First-principles data

AlMe3 adsorbed on bare cubic TaN(100), distorted (coverage 0.65 per nm², intact) was studied in r²SCAN+rVV10 (remark: the thin slab distorts; the surface is metastable, as it has a lower form), where its shortest bond from adsorbate C to surface Ta equals 2.53 angstrom, its shortest bond from adsorbate H to surface Ta equals 2.28 angstrom, its shortest bond from adsorbate Al to surface N equals 1.91 angstrom and its largest Al-C bond length change upon adsorption equals 0.083 angstrom.
Within optB88-vdW//r²SCAN+rVV10, RuO4 adsorbed on a-SiO2 with 4.1 F/nm² (1.45 nm² cell) (remark: not checked against measurements; one patch of a glass that a learned potential made; the slab has a lower form) is found to have a molecular E_ads, negative for exothermic adsorption of -0.60 eV.
The reaction Hf(acac)3* + F* + Sn(acac)2(g) → Hf(acac)4* + SnF(acac)(g) at a top Hf atom (originally bonded to already come out onto the surface, 6.3 Å from its site, and has 6 F) on fluorine-terminated m-HfO2(-111) with a F surface density of 18.3 nm⁻² (in a rebuilt form of the surface, 1.31 nm² cell) was studied in r²SCAN+rVV10 (remark: not checked against measurements; a state may be metastable; crowded by its periodic images; the surface has many rebuilt forms, and lower ones may exist; the surface is metastable, as it has a lower form), where its ΔE_rxn for the ligand-uptake step equals 0.47 eV.
Within LAK on r²SCAN geometries, 4H-SiC (P63mc) with P on 1.56% of the Si sites (7.6×10²⁰ cm⁻³) (periodic array of neutral dopants, site beside 4 C (quasi-cubic), at the undoped r2SCAN lattice, site symmetry 3m, no spin-orbit coupling) (remark: the same calculation in HSE06 missed its lab check; another form is close in energy, and other methods may prefer it) is found to have a calculated band-gap change ΔEg for jellium electron doping of the pure host to the same carrier concentration of -0.019 eV, a m*e,opt of the undoped host at matched carrier density with jellium compensation of 0.432 m_0 and an unscreened free-carrier plasma energy of the undoped crystal with as many electrons and a uniform neutralising background of 1.55 eV.
Within B2GP-PLYP-D3(BJ)//ωB97X-D3(BJ), RuF2⁻ formation from gaseous RuF2(NH2) by electron-induced dipolar dissociation with loss of NH2⁺ (remark: not checked against measurements; a ground state's spin is unsure) is found to have a thermochemical reaction threshold ΔE(0 K) of 11.19 eV.
Within binary-encounter-Bethe (BEB) theory on Hartree-Fock orbitals with an ωB97M-V threshold, gaseous NbF5(OH2) (name: aquapentafluoroniobium) (remark: not checked against measurements; its ionization threshold is unsure; Hartree-Fock's electronic state may differ from DFT's) is found to have a σ_ion (total, electron impact, 200 eV) of 9.18 Å², a σ_ion (total, electron impact, 500 eV) of 6.19 Å² and a σ_ion (total, electron impact, 1000 eV) of 3.98 Å².
Within PBE0-D3(BJ), the gas-phase reaction VBr4 + H2O → VBr3(OH) + HBr (remark: not checked against measurements) is found to have a heat of reaction at 298 K (ΔH, negative if exothermic) of 16.9 kJ mol⁻¹ and a reaction entropy change at 298 K, 1 bar of 17 J/(mol K).
Within r²SCAN + SOC, YNi2Si2 (I4/mmm, no. 139) (r2SCAN structure) is found to have a ballistic conductance per unit area across the (001) plane of 0.781 ×10¹⁵ S/m², a ballistic conductance per unit area across the (100) plane of 0.667 ×10¹⁵ S/m², a ballistic conductance per unit area across the (110) plane of 0.639 ×10¹⁵ S/m², a ballistic conductance per unit area across the (101) plane of 0.710 ×10¹⁵ S/m² and a ballistic conductance per unit area across the (111) plane of 0.668 ×10¹⁵ S/m².
Within a collision-limit estimate on r²SCAN-D4//PBE0-D3(BJ), the gas-phase reaction GeMe3(OPh) → GeMe3 + OPh (remark: not checked against measurements) is found to have an upper bound on log10(k∞/s⁻¹) at 200 °C of -14.4, an upper bound on log10(k∞/s⁻¹) at 300 °C of -8.5 and an upper bound on log10(k∞/s⁻¹) at 400 °C of -4.3.
the sublimation Ag2(C10H19N2)2(s) → Ag2(C10H19N2)2(g) (C10H19N2 has SMILES CC(C)(C)N=C1CCC(C)(C)[N-]1) (molecular crystal, space group P21/c, 2 formula units per primitive cell) was studied in PBE0-D4//rev-vdW-DF2 (remark: the same calculation in rev-vdW-DF2 missed its lab check on differences between like compounds), where its static sublimation energy without vibrational contributions equals 141.2 kJ mol⁻¹, its ΔH_subl at 298 K (est., static energy less 2RT) equals 136.3 kJ mol⁻¹ and its D4 term of the sublimation energy excluding zero-point and thermal effects equals 161.1 kJ mol⁻¹.
Within scalar-relativistic ωB97M-V, a free pair of neutral phosphorus and vanadium atoms (lowest electronic state found, head-on collision, by centre-of-mass energy) (remark: not checked against measurements) is found to have a distance of closest approach at 1 eV of 1.631 angstrom, a distance of closest approach at 3 eV of 1.551 angstrom, a distance of closest approach at 10 eV of 1.387 angstrom, a distance of closest approach at 30 eV of 1.165 angstrom, a distance of closest approach at 100 eV of 0.916 angstrom and a distance of closest approach at 300 eV of 0.688 angstrom.
Within r2SCAN meta-GGA, a free-standing 0.85 nm thick (001) film of TiSi2 (Fddd) (with a the shortest axis and c the longest, 4 atomic layers, 300 K, current along [1-10]) (remark: not checked against measurements) is found to have a conductance per unit width in the ballistic limit of 6.77 G₀/nm, a specific ballistic conductance Gb/A of 0.616 ×10¹⁵ S/m², a ballistic conductance per area normalized to the bulk value of 0.990 and a conductivity normalised by its bulk value at the same constant τ of 0.588.
Within r2SCAN meta-GGA, an In atom (bonded to 6 O at 2.10 to 2.26 Å) in amorphous In-Ga mixed oxide with a molar In-to-Ga ratio of 1:1 (defect-free, quenched sample 1) (remark: such values missed their lab check, which had only other elements; a learned potential made the glass) is found to have a ¹¹⁵In quadrupolar coupling constant C_Q of 216 MHz and a ηQ of 0.23.
Within r²SCAN+rVV10//rev-vdW-DF2, HCO* on the Si-terminated hexagonal MoSi2(10-11) surface (remark: the same calculation in rev-vdW-DF2 missed its lab check) is found to have an energy of formation from CH4(g), H2O(g) and H2(g) of 1.12 eV.
Within HSE06 on r²SCAN geometries, heavily tantalum-doped β-Ga2O3 (C2/m) with dopants occupying 8.33% of the gallium sites (3.2×10²¹ atoms/cm³) (periodic array of neutral dopants, site beside 6 O, at the undoped r2SCAN lattice, no spin-orbit coupling) (remark: not checked against measurements; dopant states pin the Fermi level, so the carrier count is an estimate) is found to have an EF − E_CBM of 1.489 eV.
an O vacancy near the interface between amorphous Al2O3 and bixbyite In2O3(001), Al2O3 on top (2.4 Å into the bixbyite In2O3 from interface 1, total charge +1, reaction: H in the O vacancy → the vacancy + H on a nearby anion) was studied in r²SCAN + harmonic transition-state theory (remark: one path at one site in one model; only H's modes are counted; no tunnelling; not checked against measurements), where its deuterium kinetic isotope effect (kH/kD) on the forward rate constant at 125 °C equals 1.6 and its deuterium kinetic isotope effect (kH/kD) on the forward rate constant at 400 °C equals 1.5.
Within r²SCAN + one-dimensional multiphonon theory with HSE06 coupling, the V(O)–V(O) pair in IGZO (P2/m, no. 10) (with its cations ordered, on the O site with 1 Ga + 3 In neighbours at a mean 2.15 Å and the O site with 1 Ga + 3 In neighbours at a mean 2.15 Å, net spin 1 μB at charge +3 and 0 μB at charge +2) (remark: one charge is never the lowest (negative U); near or past the s-wave limit, so it only shows fast capture; such values missed their lab check badly, and real capture can be far faster) is found to have a direct NMP electron capture cross section, 300 K, charge state +3 of 8.1e-13 cm².
Within HSE06 on r²SCAN+rVV10 geometries, polar orthorhombic (Pca21) HfO2 with Sc on 3.12% of the cation sites and F on 1.56% of the anion sites (stress-free, one quasi-random Hf31ScO63F cell) (remark: not checked against measurements) is found to have a calculated energy band gap (counting any defect levels) of 6.11 eV.
an isolated pair of neutral Ga and W atoms (lowest electronic state found, classical scattering by the repulsive part of the potential, by centre-of-mass energy) was studied in scalar-relativistic CCSD(T) (remark: not checked against measurements; less sure, as one determinant describes the pair poorly), where its σMT(E = 100 eV) equals 4.49 Å².
N on O's site in amorphous In-Ga-Zn oxide (In:Ga:Zn = 1:3:2) (at an O site originally bonded to Ga at 1.82 Å, Zn at 1.99 Å, Zn at 2.00 Å, Zn at 2.02 Å) was studied in HISS (remark: a learned potential made the glass; not checked against measurements, and a related check on crystals missed; a single hole may be bound too weakly; one site in one model), where its E_CBM - E(+1/0) equals 1.42 eV, its E_CBM - E(0/-1) equals 1.82 eV, its E(+1/0) - E_VBM equals 2.28 eV and its E(0/-1) - E_VBM equals 1.88 eV.
A Si atom (in Cl4Si2; bonded to 2 Cl and Si, and to O of the surface; one of 2 alike) of reacted Si2Cl6 (split into Cl4Si2 (on O) and 2 × Cl (on Mo)) on Mo(110) with half a monolayer of O adsorbed at three-fold hollows in a (2×1) pattern (coverage 0.89 per nm²) was studied in r²SCAN+rVV10 (remark: other products may be lower), where its d_min(Si–Cl) equals 2.03 angstrom, its longest Si–Cl bond length equals 2.04 angstrom, its bonded Si–Si distance equals 2.34 angstrom, its bond length between adsorbate Si and surface O equals 1.65 angstrom and its height above the topmost non-hydrogen atom of the adsorbate-free surface equals 1.9 angstrom.
Within scalar-relativistic ωB97M-V, an isolated pair of neutral K atoms (lowest electronic state found, relative to the separate atoms) (remark: not checked against measurements) is found to have an E_int at R = 0.5 Å of 843.8 eV, an E_int at R = 0.6 Å of 518.5 eV, an E_int at R = 0.7 Å of 339.8 eV, an E_int at R = 0.8 Å of 219.8 eV, an E_int at R = 0.9 Å of 143.2 eV and an E_int at R = 1 Å of 97.14 eV.
Within HSE06 on r²SCAN geometries, an interstitial Cu atom at the (10-10) inversion domain boundary (IDB* structure) in gallium nitride (P6_3mc, no. 186) (charge +1) (remark: not checked against measurements) is found to have a ΔE_seg, most favourable site in the fault, negative values favouring segregation of -0.944 eV.
the fragmentation of surface-bound Co(cyclo[CCHCHCHCH]) into Co and cyclo[CCHCHCHCH] adsorbates on silicon-terminated CoSi2(111) was studied in r²SCAN+rVV10//rev-vdW-DF2 (remark: the same calculation in rev-vdW-DF2 missed its lab check; no saddle was found on the path), where its energy of the highest point on the proposed path relative to the adsorbed reactant equals 1.00 eV.